Simulation summary

crystal  space group  system  experiment  functional  remark  result
Al1 Hg2 Na1 Te4  I-42m  face: (0 0 1)  -  r2SCAN+rVV10  with most of the surface rearranged  share of the equilibrium shape on {001} 30 %
TlBiTe₂ (thallium bismuth telluride)  R-3m  -  -  r2SCAN+rVV10  -  energy of formation -0.35 eV/atom
O8 Sn3 Ta2  C2/c  -  -  DFT-HSE06  -  energy of formation -2.17 eV/atom
TiVRe10N6  R3m  -  -  DFT-r2SCAN  -  energy of formation -0.41 eV/atom
C32 Eu1 N32 Ni8 Zn7  I-42m  -  -  HSEsol  -  density 2.16 g/cm³; energy above competing phases 278 meV/atom
HfCo2Ni6Pt19Ag6Au2  P-3m1  -  -  DFT-r2SCAN  the magnetic order is undecided  net moment 0.00 μB/atom
KPd4Pt4Si8  P4  interstitial He  -  DFT-r2SCAN  -  binding energy of one added He atom -0.17 eV; volume that one added He atom takes up 1.3 Å³; change of the cell's net moment with one He atom added 0.00 μB
Co8 Mn3 Si5(211) slab  Pm-3m  -  -  DFT-r2SCAN  -  surface energy 2.55 J/m2
I1 In32 P31  P-43m  -  -  r2SCAN+rVV10  -  volume 26.0 Å³/atom
As8 Co3 Ni1  Cm  -  -  DFT-r2SCAN  -  energy of formation -0.27 eV/atom
Mg12 Tc1 Te16 Zn3  I-43m  -  -  r2SCANh  -  density 4.16 g/cm³; energy above competing phases 62 meV/atom
BaRuO₃ (barium ruthenate)  Pmn2₁  -  -  r2SCAN, with faces that a learned potential relaxed and DFT didn't  -  formation energy of a 5 nm particle, from slabs that a learned potential relaxed and DFT didn't -1.919 eV per atom
O4 Ra1 Zn3  P3₁21  -  -  r2SCAN+rVV10  -  net moment 0.00 μB/atom
K3Zn2(OH)2F5  C2  -  -  DFT-r2SCAN  -  volume 12.2 Å³/atom
Ba5 F2 Hf2 Lu2 O11  I4/mmm  -  -  DFT-r2SCAN  -  volume 16.0 Å³/atom
Ac1 As1 Se4 Sr4  I4/m  -  -  DFT-HSE06  -  calculated band gap 1.52 eV
As1 Cu11  P4/mmm  -  -  DFT-r2SCAN  -  bulk modulus 152 GPa
In2 Te5 Zn2  C2  -  -  r2SCAN+rVV10  -  calculated least direct gap 1.35 eV
Al8 Mn5  C2/m  -  -  DFT-r2SCAN  -  volume 14.1 Å³/atom
La2Cu2O5  Cmcm  (010) surface  -  r2SCAN+U+rVV10  -  ionization energy 6.02 eV
Nd1 O1 P1 Zn1  R-3m  -  -  DFT-r2SCAN  -  shear modulus 57 GPa; Young's modulus 145 GPa
As24 Ge16 Mn1 P8 Zn15  P1  -  -  DFT-r2SCAN  -  net moment 0.00 μB/atom
NaSc6RuI12  P1  -  -  r2SCAN+rVV10  -  bulk modulus 20 GPa
Hf7 Pd35 Te12  C2/m  -  -  DFT-r2SCAN  -  volume 21.0 Å³/atom
Ag1 Cl1 K1 Na1 Se1  Cmc2₁  -  -  r2SCAN+rVV10  -  net moment 0.00 μB/atom
Ca3 Ni1 P2  Pnma  -  -  DFT-r2SCAN  -  net moment 0.00 μB/atom
C3 N1 Ti4  Pm-3m  neutral N vacancy (VN)  -  DFT-r2SCAN  -  change of the net moment by a vacancy 0.00 μB
Cs1 N8 Sc3 Zr4  P3m1  -  -  DFT-r2SCAN  -  energy of formation -1.83 eV/atom
Li2ZnPtTi2O8  P212121  -  -  DFT-r2SCAN  -  bulk modulus 125 GPa
Be2 Cd1 S4 Zn1  Pc  -  -  r2SCAN+rVV10  -  density 3.79 g/cm³; cohesive energy 3.92 eV/atom
Cs2 Ir5 O10  P-1  -  -  DFT-r2SCAN  -  volume 17.2 Å³/atom
rock-salt BaO  Fm-3m  -  band gap 4.2 eV (single crystal)  an optimally tuned hybrid with spin-orbit coupling  -  calculated band gap 3.97 eV